The initial uptake of bis(ethylcyclopentadienyl)ruthenium after the inhibitor aniline (100 Pa; a layer with a one-molecule gap in each cell wherever it stays) on Cu2O(100) with 5.6 bridging OH per nm² (a model of copper's native oxide) versus methylated amorphous SiO2 (a model of SiOCH), with 2.8 Si-CH3 and 1.4 OH per nm² (precursor at 10 Pa) was studied in transition-state theory on rev-vdW-DF2//r2SCAN+rVV10 (no better than guessing on published processes) (remark: this method missed its lab check on sticking probabilities; first steps on ideal surfaces, not a film's selectivity; one patch of a glass that a learned potential made; the slab may have a lower form; this approach missed its lab check on selectivity; uptake on SiOCH is rough; uptake on oxidised Cu is rough), where its log10 of the uptake rate on oxidised Cu over that on SiOCH (250 °C) equals 1.8 and its log10 of the uptake rate on oxidised Cu over that on SiOCH (350 °C) equals 1.4.